| crystal | space group | case | theory | result |
|---|---|---|---|---|
| Ir₂SbAsSe₂ | P2₁, no. 4 | - | WC | conduction-band effective mass 0.39 mₑ |
| LaAu₂Sn₂ | I4/mmm, no. 139 | - | r2SCAN meta-GGA | volumetric mass density 10.38 g/cm³; average nearest-neighbor distance 2.908 Å; unit cell dimension a 4.707 Å; lattice parameter c 11.12 Å; average of the 5 shortest interatomic distances from the Sn site 2.743 Å |
| Cu₂CdSnSe₃Te | Cm, no. 8 | -1.5% biaxial strain in (010), no Poisson relaxation | BEEF-vdW | min. optical phonon freq. at Γ (imag. as negative) 38.03 1/cm |
| Cd₃Al₃Bi₃SeS₂ | Cm, no. 8 | cell parameters taken from Cd₃Ga₃Bi₃SeS₂ | DFT-LDA | theoretical electronic band gap 0.00 eV |